Calculated properties

Crystal  Case  Method  Remark  Result
bare m-HfO2(001) surface  Cl atom (bonded to 2 Hf of the surface; Cl-surface Hf 2.51 to 2.79 Å) of reacted Si2Cl6 (split into Cl4Si2 (on O) and 2 × Cl (on Hf)), adsorbed at an areal density of 0.95/nm²  PBEsol ΔSCF on r²SCAN+rVV10 geometries  not checked against measurements; the surface is metastable, as it has a lower form; other products may be lower  core-level Cl 2p3/2 binding-energy shift (relative to Cl bonded to Si in gaseous Si2Cl6) -1.55 eV
bare α-Al2O3 (0001) substrate  Cl atom (bonded to Nb; Cl-Nb 2.44 Å) of intact adsorbed NbCl5, adsorbed at an areal density of 0.73/nm²  HSE06 ΔSCF on r²SCAN+rVV10 geometries  not checked against measurements; at best metastable, as a reacted form is lower; less sure, as electrons probably drifted into a level that the hole pulls down  core-level Cl 2p3/2 binding-energy shift (relative to Cl bonded to Nb in gaseous NbCl5, a mean over 5 such atoms) -2.98 eV